Compound  Space group  Method  r2SCAN work of adhesion to Au(111) [J/m²]  Wetting ratio with the gold (111) surface calculated using the r²SCAN meta-GGA
Sn7GeO16  Immm  r2SCAN  0.42  0.25